DFT results

diamond cubic elemental silicon (Fd-3m, cubic), point defect Pt(i), charge +1, spin 1/2, about C2h symmetry, nucleus: Si with 4 Si at 2.32 to 2.60 Å and 1 Pt at 2.41 Å, 2.6 Å from the atom with the most spin, mean of 4 alike by DD-PBE0 on HSE06 geometries (remark: probably depends on the cell's size; the isotropic part lacks core polarization) -> ²⁹Si Fermi contact term 1.20 MHz, axial component b of the ²⁹Si hyperfine tensor (A∥ = a + 2b) -2.82 MHz